DFT results

Calculations on an ordered monolayer of the alkyne C14H26 (R-C≡CH → RCC* + ½ H2, R = dodecyl) on bare (110) surface of RuAl with optB88-vdW on rev-vdW-DF2 geometries (remark: this kind of calculation missed its lab check; r2SCAN+rVV10's magnetism here may be an artefact) yield a coverage Γ of lowest E per molecule (tested at 3.19, 3.99 and 5.32) of 3.99 molecules/nm².
Calculations on an ordered monolayer of the alcohol C12H26O (R-OH → RO* + H*, R = dodecyl, H* on a surface anion) on bare ZnO(10-10) in the wurtzite structure with optB88-vdW on rev-vdW-DF2 geometries (remark: this kind of calculation missed its lab check; at one density or more, protons moved, so the layer isn't quite the equation's product) yield a coverage Γ of lowest E per molecule (tested at 2.98, 3.98 and 4.47) of 3.98 molecules/nm².
Calculations on an ordered monolayer of the alcohol C4H10O (R-OH → RO* + ½ H2, R = butyl) on clean Cu(100) single-crystal surface with BEEF-vdW on rev-vdW-DF2 geometries (remark: this kind of calculation missed its lab check) yield a coverage Γ of lowest E per molecule (tested at 3.94, 4.51 and 5.26) of 4.51 molecules/nm².
Calculations on an ordered monolayer of the amine C4H11N (R-NH2 → RNH2*, R = butyl) on bare WC(0001), ending in W with optB88-vdW on rev-vdW-DF2 geometries (remark: this kind of calculation missed its lab check) yield a coverage Γ of lowest E per molecule (tested at 3.9, 4.55 and 5.47) of 3.90 molecules/nm².
With optB88-vdW on rev-vdW-DF2 geometries, we obtain for an ordered monolayer of the phosphonic acid C6H7O3P (R-PO(OH)2 → RPO3* + H2, R = phenyl) on clean Au(111) single-crystal surface (remark: this kind of calculation missed its lab check; without the herringbone reconstruction) a coverage Γ of lowest E per molecule (tested at 3.43, 3.92 and 4.58) of 4.58 molecules/nm².
Calculations on an ordered monolayer of the aminosilane C15H33NSi (O-H* + R-SiMe2(NMe2) → O-SiMe2R* + HNMe2, R = undec-10-enyl) on 4H-SiC(0001), with one OH on each top Si atom with BEEF-vdW on rev-vdW-DF2 geometries (remark: this kind of calculation missed its lab check; on the hexagonally stacked one of this polytype's two terraces; at one density or more, the reference surface relaxed to a lower form) yield a coverage Γ of lowest E per molecule (tested at 2.04, 2.44 and 3.05) of 2.04 molecules/nm².
Calculations on an ordered monolayer of the sulfonic acid C8H18O3S (R-SO3H → RSO3* + H*, R = octyl, H* on a surface anion) on clean α-Al₂O₃(1-102) surface with r²SCAN+rVV10 on rev-vdW-DF2 geometries (remark: this kind of calculation missed its lab check) yield a coverage Γ with the lowest energy per adsorbed molecule (2.74 or 4.11) of 4.11 molecules/nm².